First-principles data

DFT-r2SCAN gives Nb_Si at the C core of the vacancy-type Frank partial in silicon carbide (space group P6₃mc) (4H, 1/4[0001] Burgers vector, ⟨11-20⟩ line, (0001) fault, lowest core configuration found, one defect per 12.3 Å of dislocation line) a nearest-neighbor distance of Nb at the dislocation core, charge state 0 of 2.03 Å, a q_Löwdin(Nb) at the dislocation core, defect charge q = 0 of 1.02 e, a Hirshfeld-projected atomic moment of niobium at the dislocation core for defect charge 0 of 0.64 μ_B, a core-centre distance of the minimum-energy site, charge 0 of 2.3 Å and an excess Voronoi volume, in the undecorated dislocation core, of the lowest-energy site for defect charge 0 of 10.4 %.